Calculations on tetragonal SrZn(CO₃)₂ (P4̄n2, #118) with DD-r²SCANH with spin-orbit coupling yield a smallest vertical gap relative to the band gap E_g, both from DD-r2SCANH of 0.00 eV.